DFT results

When rhombohedral Cd3Hg2SSe4 in R3m ([0001] axis strained uniaxially by +2%) is calculated with r2SCAN+rVV10, the calculated energy gap is 0.00 eV.

We ran HSE06+BSE on trigonal Mg4SnSiO8 in P3m1 and found that its electron–hole binding energy of the lowest direct excitonic state is 0.997 eV, its E_opt (first bright exciton) is 4.068 eV, its photon energy at which the absorption coefficient reaches 10 μm⁻¹ is 3.912 eV, its reflectance (589 nm) is 8.299 % and its refractive index at a wavelength of 589 nm is 1.809.